| Compound | Theory | Remark | Dissociation energy (T = 0 K) [eV] |
|---|---|---|---|
| gas-phase dissociation Al(allyl)3⁺ (rearranged) → Al(allyl)2 + allyl⁺ | ωB97M-V//ωB97X-D3(BJ) | not checked against measurements | 3.21 |
| gas-phase dissociation ZnH(vinyl)⁻ → Zn(vinyl) + H⁻ | ωB97M-V//ωB97X-D3(BJ) | not checked against measurements; more diffuse functions might bind the anion more; the ion is at best metastable | 2.28 |